Compound	Symmetry	Method	Result
monoclinic Cu3Al5 intermetallic	P2/m	DFT (PBEsol)	resistivity ρ at 300 K 6.6 μΩ·cm
TaAu5	C2/m	HSE06 hybrid DFT	lowest optical-branch frequency at the BZ center (negative for an imaginary mode) 40.21 cm-1